Computed values

ReB2 in R-3m by r2SCAN => ΔHf -0.38 eV per atom
Y3MoN5 in P21/m by HSE06 => ΔHf -1.32 eV per atom
Cr5B2 in Cmmm by r2SCAN => ΔHf -0.23 eV per atom
YMo2N5 in C2 by r²SCAN+rVV10 => ΔHf -0.99 eV per atom
RuBi2 in Pnnm by r²SCAN+rVV10 => ΔHf 0.06 eV per atom
sodium tetratungstate (Na2W4O13) in P-1 by r2SCAN => ΔHf -2.25 eV per atom
Mn2SnSb in Pnma by r2SCAN => ΔHf -0.13 eV per atom
Co2NiAs in Cmcm by r2SCAN => ΔHf -0.05 eV per atom
HfWO5 in P-1 by r²SCAN+rVV10 => ΔHf -2.95 eV per atom
Sr3Cu2O4 in P4/mmm by r2SCAN => ΔHf -2.01 eV per atom
zinc-blende manganese phosphide by r2SCAN => ΔHf -0.21 eV per atom; vs lab value: MnP (Pnma): formation enthalpy = -23 kcal/mol (298 K)
Fe5AgSe2 in P4mm by r²SCAN+rVV10 => ΔHf -0.07 eV per atom